DFT results

Crystal	System	Theory	Remark	Result
O(2×1)/Mo(110) with threefold-hollow adsorption at θ_O = 0.5	C atom (bonded to H, 2 C and Co; one of 5 alike) of intact adsorbed CoCp(CO)2, coverage 0.89 per nm²	RPBE ΔSCF on r2SCAN+rVV10 geometries	its lab check passed, but had no case like this	C 1s XPS peak position on a Fermi-referenced binding-energy scale calibrated with one measured line 284.35 eV
bare Ru(0001)	C atom (in CO; bonded to O, and to 3 Ru of the surface; one of 2 alike) of reacted Cr(CO)6 (split into C4CrO4 (on Ru) and 2 × CO (on Ru)), coverage 0.99 per nm²	r2SCAN ΔSCF on r2SCAN+rVV10 geometries	its lab check passed, but had no case like this; other products may be lower	C 1s XPS peak position on a Fermi-referenced binding-energy scale calibrated with one measured line 285.01 eV
HfO2(-111) (monoclinic, hydroxylated, 2.3 terminal OH nm⁻² + 2.3 bridging OH nm⁻²)	C atom (bonded to O and 2 C, and to O of the surface) of intact adsorbed acetone, coverage 0.76 per nm²	r2SCAN ΔSCF on r2SCAN+rVV10 geometries	its lab check passed, but had no case like this; a bond of the surface opens	C 1s BE (vs. E_vac of the adsorbate-free surface, one-point calibration to experiment) 293.18 eV
bare Si(100), with buckled dimers (p(2×2))	C atom (bonded to 3 H and Al) of intact adsorbed AlHMe2, coverage 0.85 per nm²	HSE06 ΔSCF on r2SCAN+rVV10 geometries	its lab check passed, but had no case like this; at best metastable, as a reacted form is lower	C 1s BE (vs. E_vac of the adsorbate-free surface, one-point calibration to experiment) 289.15 eV
OH-terminated α-cristobalite SiO2(101) bearing 4.9 single Si–OH groups per square nanometer	C atom (bonded to H, 2 C and Sc; C-C 1.41 Å, C-Sc 2.49 Å; one of 10 alike) of intact adsorbed ScCp3, coverage 0.61 per nm²	PBEsol ΔSCF on r2SCAN+rVV10 geometries	its lab check passed, but had no case like this; partly dissociated, with a bond stretched by over 18%	C 1s BE (vs. E_vac of the adsorbate-free surface, one-point calibration to experiment) 289.39 eV
gaseous trimethyl(methylcyclopentadienyl)platinum (Pt(MeCp)Me3)	C atom (bonded to 3 C and Pt), isolated molecule	RPBE ΔSCF on r2SCAN+rVV10 geometries	its lab check passed, but lacked some of these elements	carbon 1s ionisation energy referred to the vacuum level and calibrated against one measured line 290.45 eV; carbon 1s core-electron binding energy shift (ΔCEBE) from C bonded to 4 H in gaseous CH4 -0.39 eV
bare RuAl(110)	C atom (bonded to 3 H and C) of intact adsorbed EtCOOH, coverage 1.00 per nm²	r2SCAN ΔSCF on r2SCAN+rVV10 geometries	its lab check passed, but had no case like this	C 1s XPS peak position on a Fermi-referenced binding-energy scale calibrated with one measured line 284.63 eV
clean Ir(111) surface	C atom (in C4CrO4; bonded to O and Cr; one of 3 alike) of reacted Cr(CO)6 (split into C4CrO4 (on Ir) and 2 × CO (on Ir)), coverage 0.98 per nm²	RPBE ΔSCF on r2SCAN+rVV10 geometries	its lab check passed, but had no case like this; other products may be lower	C 1s XPS peak position on a Fermi-referenced binding-energy scale calibrated with one measured line 285.16 eV
amorphous Si3N4 bearing 4.3 NH2 groups and 4.3 NH groups per square nanometer	C atom (in C3H9Si; bonded to 3 H and Si; one of 3 alike) of reacted SiHMe3 (split into C3H9Si (on N) and H (on Si)), coverage 0.86 per nm²	PBEsol ΔSCF on r2SCAN+rVV10 geometries	its lab check passed, but had no case like this; one small patch, and a learned potential made the glass; the surface is metastable, as it has a lower form; other products may be lower	C 1s BE (vs. E_vac of the adsorbate-free surface, one-point calibration to experiment) 288.65 eV
clean Rh(111) surface	C atom (in C2H6Si; bonded to 3 H and Si; one of 2 alike) of reacted SiMe3Cl (split into C2H6Si (on Rh), CH3 (on Rh) and Cl (on Rh)), coverage 1.01 per nm²	r2SCAN ΔSCF on r2SCAN+rVV10 geometries	its lab check passed, but had no case like this; other products may be lower	C 1s XPS peak position on a Fermi-referenced binding-energy scale calibrated with one measured line 283.53 eV
clean NiSi(010) surface (indexed in Pnma with b as the shortest axis)	C atom (bonded to 3 H and C; one of 2 alike) of intact adsorbed acetone, coverage 0.89 per nm²	RPBE ΔSCF on r2SCAN+rVV10 geometries	its lab check passed, but had no case like this; the thin slab distorts; the surface is metastable, as it has a lower form	C 1s XPS peak position on a Fermi-referenced binding-energy scale calibrated with one measured line 284.27 eV
clean TiN(100) surface	C atom (bonded to 3 C and Ru; one of 2 alike) of intact adsorbed tricarbonyl(2,3-dimethylbutadiene)ruthenium, coverage 0.86 per nm²	r2SCAN ΔSCF on r2SCAN+rVV10 geometries	its lab check passed, but had no case like this; a charge-transfer final state, so the main line may lie higher	C 1s XPS peak position on a Fermi-referenced binding-energy scale calibrated with one measured line 285.46 eV
clean (0001) face of Al2O3 in the alpha phase	C atom (bonded to 2 H, C and Zn, and to Al of the surface; C-C 1.54 Å, C-Zn 2.02 Å, C-surface Al 2.31 Å) of intact adsorbed ZnEt2, coverage 0.73 per nm²	PBEsol ΔSCF on r2SCAN+rVV10 geometries	its lab check passed, but had no case like this; at best metastable, as a reacted form is lower	C 1s BE (vs. E_vac of the adsorbate-free surface, one-point calibration to experiment) 290.17 eV
bare Pt(111)	C atom (in C3H9Si; bonded to 3 H and Si; one of 3 alike) of the adsorbed product of the step SiMe3(NMe2) → SiMe3* + NMe2*, coverage 0.94 per nm²	PBEsol ΔSCF on r2SCAN+rVV10 geometries	its lab check passed, but had no case like this; the program warned about the relaxation's electronic state; the product may have lower forms	C 1s XPS peak position on a Fermi-referenced binding-energy scale calibrated with one measured line 283.13 eV